Formula  lab value  Theory  net magnetization [Bohr magnetons per atom]
D019 Fe3Ge  saturation moment per atom = 1.43 μB (Ni3Sn type)  r2SCAN  1.91